Simulation summary

Task: estimate the PBE0-D3(BJ)//ωB97X-D3(BJ) result for the gas-phase dissociative electron attachment e⁻ + SbCl2(OiPr) → SbCl2⁻ + OiPr (remark: not checked against measurements; a ground state's spin is unsure).
Answer: thermochemical threshold energy at 0 K 1.25 eV

Task: estimate the r²SCAN-D4//ωB97X-D3(BJ) result for the gas-phase dissociative ionization e⁻ + Co(EtCp)(OH) → Co(OH) + EtCp⁺ + 2 e⁻ (remark: not checked against measurements; a ground state's spin is unsure).
Answer: thermochemical threshold energy at 0 K 11.19 eV

Q: What does CCSD(T)//ωB97X-D3(BJ) give for the gas-phase dissociative ionization e⁻ + Hf(vinyl)4 → Hf(vinyl)3 + C2H3⁺ + 2 e⁻ (remark: not checked against measurements)?
A: The thermochemical threshold energy at 0 K is 12.33 eV.

Q: What does CCSD(T)//ωB97X-D3(BJ) give for the gas-phase dissociative ionization e⁻ + InCl3(OMe2) → InCl2(OMe2)⁺ + Cl + 2 e⁻ (remark: not checked against measurements)?
A: The thermochemical threshold energy at 0 K is 10.90 eV.

Task: estimate the CCSD(T)//ωB97X-D3(BJ) result for the gas-phase dissociative ionization e⁻ + HfH(NMe2)2 → HfH(NMe2)⁺ + NMe2 + 2 e⁻ (remark: not checked against measurements).
Answer: thermochemical threshold energy at 0 K 10.39 eV

Q: What does B2GP-PLYP-D3(BJ)//ωB97X-D3(BJ) give for the gas-phase ion-pair formation e⁻ + AsH(NMe2) → AsH⁻ + NMe2⁺ (rearranged) + e⁻ (remark: not checked against measurements)?
A: The thermochemical threshold energy at 0 K is 7.14 eV.

Q: What does CCSD(T)//ωB97X-D3(BJ) give for dissociative electron attachment to gas-phase FeH(CO)3 producing FeH(CO)2⁻ and CO (remark: not checked against measurements; some of this molecule's thresholds have a large triples correction)?
A: The thermochemical threshold energy at 0 K is -0.01 eV.

Q: What does PBE0-D3(BJ)//ωB97X-D3(BJ) give for the gas-phase dissociative ionization e⁻ + CoCp(CO)(NCMe) → CoCp(CO) + MeCN⁺ + 2 e⁻ (NCMe: acetonitrile) (remark: not checked against measurements; the double hybrid and the other functionals disagree; a ground state's spin is unsure)?
A: The thermochemical threshold energy at 0 K is 12.23 eV.

Q: What does CCSD(T)//ωB97X-D3(BJ) give for the gas-phase dissociative electron attachment e⁻ + SiMe2(OtBu) → SiMe(OtBu)⁻ + CH3 (remark: not checked against measurements)?
A: The thermochemical threshold energy at 0 K is 2.09 eV.

Task: estimate the PBE0-D3(BJ)//ωB97X-D3(BJ) result for the gas-phase ion-pair formation e⁻ + ZnMe(NMe2) → ZnMe⁻ + NMe2⁺ (rearranged) + e⁻ (remark: not checked against measurements).
Answer: thermochemical threshold energy at 0 K 7.94 eV

Q: What does CCSD(T)//ωB97X-D3(BJ) give for the gas-phase dissociative electron attachment e⁻ + ZnMePh → ZnPh⁻ + CH3 (remark: not checked against measurements)?
A: The thermochemical threshold energy at 0 K is 2.02 eV.

Q: What does ωB97M-V//ωB97X-D3(BJ) give for electron-impact cracking of Cr(CO)4(N2) gas to Cr(CO)3(N2)⁺ + CO + 2e⁻ (remark: far from the other functionals)?
A: The thermochemical threshold energy at 0 K is 7.39 eV.

Task: estimate the ωB97M-V//ωB97X-D3(BJ) result for gas-phase electron-impact dipolar dissociation of Fe(CO)3(C4H8O) to Fe(CO)3⁻ + C4H8O⁺ + e⁻ (thf: tetrahydrofuran) (remark: not checked against measurements; far from the other functionals; a ground state's spin is unsure).
Answer: thermochemical threshold energy at 0 K 8.88 eV

Task: estimate the PBE0-D3(BJ)//ωB97X-D3(BJ) result for the gas-phase dissociative ionization e⁻ + HfCl3(hmds) → HfCl2(hmds) + Cl⁺ + 2 e⁻ (hmds: bis(trimethylsilyl)amido) (remark: not checked against measurements).
Answer: thermochemical threshold energy at 0 K 18.17 eV

Q: What does ωB97M-V//ωB97X-D3(BJ) give for the gas-phase dissociative ionization e⁻ + SeCl(OSiMe3) → Se(OSiMe3) + Cl⁺ + 2 e⁻ (remark: not checked against measurements)?
A: The thermochemical threshold energy at 0 K is 15.62 eV.

Q: What does ωB97M-V//ωB97X-D3(BJ) give for the gas-phase dissociative electron attachment e⁻ + AsMe2(NiPr2) → AsMe(NiPr2) + CH3⁻ (remark: not checked against measurements)?
A: The thermochemical threshold energy at 0 K is 2.59 eV.